First-principles data

Q: What does HSE06 on r²SCAN geometries give for an O atom (bonded to 1 In, 1 Ga and 1 Zn; 2.26 Å from the defect) at interstitial H (charge -1; as H on metal; nearest metals Ga at 1.6 Å, Ga at 1.8 Å, Ga at 2.6 Å, Zn at 2.7 Å and Zn at 3.4 Å) in amorphous InGaZnO$_4$ with a low mass density of 5.24 g cm⁻³ (remark: such values missed their lab check; a learned potential made the glass; usually not the lowest form at this charge)?
A: The C_Q (e²qQ/h) of ¹⁷O is 5.19 MHz.

Task: estimate the PBEsol ΔSCF on r²SCAN+rVV10 geometries result for an I atom (bonded to 3 Cu of the surface) of reacted SiH2I2 (split into H2ISi (on Cu) and I (on Cu)) on adsorbate-free Cu(111) (coverage = 1.14/nm2) (remark: its lab check passed, but had no case like this; other products may be lower).
Answer: binding energy E$_b$ of the iodine 3d5/2 level with respect to the Fermi energy after calibration to one experimental line 619.45 eV

Q: What does LAK on r²SCAN geometries give for an O atom (neighbours Zn at 1.86 Å (which has 4 O), Zn at 1.88 Å (4 O), In at 2.05 Å (5 O); 2.45 Å from the defect) at interstitial H (charge -1; as H on metal; nearest metals In at 1.9 Å, In at 2.1 Å, In at 3.0 Å, Zn at 3.3 Å and Ga at 3.6 Å) in In-Ga-Zn oxide (amorphous, 4:2:3 metal atomic ratio) (remark: such values missed their lab check; a learned potential made the glass; usually not the lowest form at this charge)?
A: The C_Q (e²qQ/h) of ¹⁷O is 4.83 MHz and the asymmetry η$_Q$ of the quadrupole coupling tensor is 0.32.

Task: estimate the transition-state theory on optB88-vdW//r²SCAN+rVV10 result for the reaction IiPr → C9H15N2* + H* (by C-H scission, on the surface's metal atoms; IiPr = 1,3-diisopropylimidazol-2-ylidene) on clean TiN (100) facet (A = 1.16 nm², P = 10 Pa) (remark: r2SCAN+rVV10 missed its lab check on sticking probabilities; crowded by its periodic images).
Answer: activation energy of the reaction from the adsorbed state, from the local Arrhenius slope at 250 °C 1.56 eV and base-10 logarithm of the unimolecular rate constant from the adsorbed state in s⁻¹ at 250 °C -2.8

Q: What does rev-vdW-DF2 give for the band of the symmetric N-H stretch of weakly hydrogen-bonded NH2 bonded to Si (the higher in wavenumber of 2 such; 2 modes per cell) at the reacting site before the step N-H* + Hf(NEtMe)4 → N-Hf(NEtMe)3* + HNEtMe on NH$_2$-terminated α-cristobalite SiO$_2$(101) (4.9 NH$_2$/nm²) (supercell cross-section 1.6 nm²) (remark: such values missed their lab check in r2SCAN+rVV10; one of several forms of this termination)?
A: The ω$_{harm}$ (intensity-weighted mean) is 3340 cm^-1.

Task: estimate the r²SCAN-D4//ωB97X-D3(BJ) result for gaseous Pt(CO)2 (name: dicarbonylplatinum) (remark: not checked against measurements).
Answer: IP_vert 9.14 eV, vertical electron affinity 0.96 eV, adiabatic electron affinity 1.19 eV and E(neutral) − E(anion) at the anion's equilibrium geometry 1.23 eV

Task: estimate the ωB97M-V//r²SCAN+rVV10 result for the ligand transfer O* + Hacac → O-H* + acac*, which hands acac to a top Sn atom (originally bonded to 5 O) on clean rutile SnO$_2$(110) surface (1.29 nm^2 surface supercell) (remark: not checked against measurements; sensitive to the slab's thickness).
Answer: initial-state adsorption energy E$_{ads}$ (negative values indicate binding) -2.36 eV and reaction energy with the separated reactants as the zero of energy -3.46 eV

Task: estimate the PBE0-D3(BJ) on r²SCAN+rVV10 geometries result for the reaction Y-O + H2O → Y-OH + H-O of one molecule with one Y-O bond in non-crystalline Y$_2$O$_3$ (one 3.91 Å bond, chosen for its low-lying saddle point, between the attacked Y (bonded to 5 O) and the leaving O (bonded to 3 Y, at 81°, 89° and 136° to the bond)) (remark: the same calculation in r2SCAN+rVV10 missed its lab check on reaction energies; a learned potential made the glass; other bonds change too; the search is unsure in glasses with a metal; the molecule falls apart with no barrier; the attacked bond doesn't fully break; counted from a lower form of the glass).
Answer: E(product) − E(empty glass) − E(free molecule) -1.22 eV

Q: What does r²SCAN give for a Ga atom (bonded to 4 O; 3.69 Å from the defect) at an O vacancy holding one H (charge -1; as H on metal; the missing O was bonded to 2 Ga and 1 Zn; nearest metals Ga at 1.6 Å, Ga at 1.7 Å, Zn at 2.1 Å, Zn at 2.6 Å and Zn at 3.5 Å) in amorphous gallium zinc oxide with an atomic Ga:Zn ratio of 1:2 (remark: such values missed their lab check; a learned potential made the glass; metals trap two of the electrons, and in HSE06 such forms are almost never as stable as charge +1)?
A: The C_Q(⁷¹Ga) is 20.1 MHz and the asymmetry η$_Q$ of the quadrupole coupling tensor is 0.27.

Q: What does transition-state theory on ωB97M-V//r²SCAN+rVV10 with a CCSD(T) cluster correction give for the reaction SiH2(g) + H* → SiH3* (insertion in a surface bond) at a surface C atom at a step's edge on H-terminated 4H-SiC(0001) with bilayer steps (periodic surface cell, 2.62 nm²) (remark: not checked against measurements; a barrierless path may exist; a structure isn't fully relaxed)?
A: The base-10 logarithm of the per-site rate (s⁻¹, per free site) of barrier crossing from the gas at 1 Torr and 1100 °C is 0.2, the base-10 logarithm of the per-site rate (s⁻¹, per free site) of barrier crossing from the gas at 1 Torr and 1350 °C is 0.7 and the base-10 logarithm of the per-site rate (s⁻¹, per free site) of barrier crossing from the gas at 1 Torr and 1600 °C is 1.1.

Q: What does a collision-limit estimate on ωB97M-V//PBE0-D3(BJ) give for the gas-phase reaction PdMe2(PMe3)2 → PdMe(PMe3)2 + Me (remark: not checked against measurements)?
A: The log10 of an upper bound on the high-pressure rate constant in s⁻¹ at 200 °C is -6.0, the log10 of an upper bound on the high-pressure rate constant in s⁻¹ at 300 °C is -1.6 and the log10 of an upper bound on the high-pressure rate constant in s⁻¹ at 400 °C is 1.5.

Q: What does scalar-relativistic MP2 give for an isolated neutral Kr–Pt atom pair (zero of energy at infinitely separated atoms, lowest electronic state obtained) (remark: not checked against measurements; lacks spin-orbit coupling, which matters here)?
A: The E$_{int}$ at R = 1.1 Å is 143.0 eV, the E$_{int}$ at R = 1.2 Å is 89.94 eV, the E$_{int}$ at R = 1.3 Å is 56.79 eV, the E$_{int}$ at R = 1.4 Å is 35.69 eV, the E$_{int}$ at R = 1.5 Å is 22.12 eV and the E$_{int}$ at R = 1.6 Å is 13.35 eV.

Q: What does RPBE//rev-vdW-DF2 give for AlH$_2$I/γ-TiAl(110) (Al-terminated) (remark: the same calculation in rev-vdW-DF2 missed its lab check; a bond is so stretched that an adsorbate may be little more than its pieces)?
A: The adsorption energy (negative values indicate binding) is -1.65 eV and the formation energy w.r.t. Al(s) + HI(g) + H$_2$(g) is -1.77 eV.

Q: What does GGA-PBEsol give for Cr migration by the vacancy mechanism in Mo in Im-3m (path: the lowest for long-range travel, on Mo's site, paired with a vacancy of Mo)?
A: The E$_m$ is 1.23 eV.

Task: estimate the rev-vdW-DF2 result for the reaction Ru(C6H6)(chd)(g) + 24 O3(g) → Ru(s) + 12 CO2(g) + 7 H2(g) + 24 O2(g) (chd: 1,3-cyclohexadiene) (remark: this method missed its lab check, putting depositions too far uphill).
Answer: reaction energy without zero-point or thermal corrections -79.67 eV, reaction Gibbs energy at 200 °C with all gaseous species at partial pressures of 1 bar -92.25 eV, reaction Gibbs energy at 300 °C with all gaseous species at partial pressures of 1 bar -94.71 eV and reaction Gibbs energy at 400 °C with all gaseous species at partial pressures of 1 bar -97.14 eV

Task: estimate the LDA result for the 4-formula-unit SrTiO$_3$ perovskite supercell with 1 Hf substituted for Ti ((111) film at +2% biaxial strain, space group P1, pseudocubic axes a ≤ b ≤ c, single domain at 0 K and fixed strain) (remark: the same calculation in r2SCAN+rVV10 missed its lab check; for one orientation of the dopants; seems to include a switch that may be irreversible; the cell is polar, so this may be a frozen ferroelectric's response; omits the quantum motion that keeps real SrTiO3 non-polar).
Answer: relative permittivity normal to the film between −1 and +1 MV/cm 185, induced OOP polarization at 1 MV/cm (dielectrically stiffer sense) 16.19 μC/cm2 and out-of-plane W$_{st}$ at 1 MV/cm (stiffer field polarity) 5.35 J/cm³

Task: estimate the r²SCAN on r²SCAN+rVV10 geometries result for an N atom (in C12H30HfN3; bonded to 2 C and Hf) of the adsorbed product of the step O-H* + Hf(NEt2)4 → O-Hf(NEt2)3* + HNEt2 on hydroxylated monoclinic HfO2(-111), with 2.3 terminal OH and 2.3 bridging OH per nm² (coverage 0.76 per nm²) (remark: the product may have lower forms).
Answer: N Bader charge (ground state) -1.29 e, final-state Bader charge of N, including the core-hole charge -1.20 e and Bader electrons gained by the adsorbate upon core-hole creation (overestimates the charge transfer) 0.19

Q: What does r²SCAN give for an extra Al atom in borosilicate glass with four B to 15 Si (charge 0, mean over cells' lowest sites) (remark: this method missed its lab check; the glass is a bond-switching model)?
A: The distance between Al and the closest atom is 1.70 angstrom.

Q: What does LDA give for (Sr, Sn)-codoped w-GaN with Sr on 4.17% and Sn on 4.17% of cation sites (zero stress, one Ga$_{44}$Sr$_2$Sn$_2$N$_{48}$ special quasirandom structure (SQS)) (remark: not checked against measurements)?
A: The ε$_{11}$^S (static, ⊥ c) is 10.27 and the static relative permittivity ε$_r$ along c at constant strain is 11.48.

Task: estimate the DD-r²SCAN result for the point defect Mn$_{\mathrm{Si}}$ in beta-silicon nitride (net magnetization 2 μB (q = +1), 3 μB (q = 0)) (remark: such values missed their lab check).
Answer: reorganisation energy λ for q = +1, starting at the q = 0 equilibrium geometry 0.72 eV, Huang–Rhys S of the final charge state +1 after a vertical transition at the geometry of charge state 0 9.8, ħΩ (charge +1, +1/0 configuration coordinate) 63 meV, reorganisation energy λ for q = 0, starting at the q = +1 equilibrium geometry 0.87 eV, Huang–Rhys S of the final charge state 0 after a vertical transition at the geometry of charge state +1 12 and ħΩ (charge 0, +1/0 configuration coordinate) 66 meV

Q: What does r²SCAN give for an O atom (bonded to 3 Ga; to 4 Ga without the defect; 3.39 Å from the defect) at interstitial H (charge +1; as a hydroxyl; nearest metals Ga at 2.4 Å, Ga at 2.4 Å, Ga at 2.7 Å, Ga at 2.7 Å and Ga at 2.7 Å) in amorphous Ga$_2$O$_3$ (a-Ga$_2$O$_3$) (remark: such values missed their lab check; a learned potential made the glass)?
A: The C_Q (e²qQ/h) of ¹⁷O is -4.99 MHz and the asymmetry η$_Q$ of the quadrupole coupling tensor is 0.66.

Q: What does rev-vdW-DF2 give for the reaction Ir(EtCp)(cod)* → Ir(cyclo[C(CHCH3)CHCHCHCH])(cod)* + H* on Ir(111) precovered with 3.7 NH per nm² (1.61 nm² cell, cod: 1,5-cyclooctadiene) (remark: this method missed its lab check on clean surfaces' barriers; the search may have missed a lower arrangement of the layer; it binds differently on the clean surface)?
A: The ΔΔE_TS (covered − clean, each vs. gas phase) is 0.67 eV.

Q: What does r²SCAN give for an O atom (bonded to 2 In and 1 Zn; 3.02 Å from the defect) at an O vacancy holding two H (charge 0; as two H on metals; the missing O was bonded to 4 In; nearest metals In at 2.1 Å, In at 2.2 Å, In at 2.7 Å, In at 3.0 Å and In at 3.5 Å) in amorphous In-Zn oxide (In:Zn = 2:1) (remark: not checked against measurements; a learned potential made the glass; the structure isn't a minimum in HSE06; with the core hole its sign may differ)?
A: The initial-state contribution to the O 1s binding energy shift from the average over O atoms in the defect-free film is -0.16 eV and the change in the atom's initial-state O 1s binding energy on introducing the defect is 0.31 eV.

Task: estimate the PBE0-D3(BJ) result for the gas-phase reaction WMe6 → WMe5 + Me.
Answer: ΔH$_{diss}$(298 K) of the bond 146.8 kJ mol⁻¹ and entropy of reaction at 298 K and 1 bar 193 J/(mol K)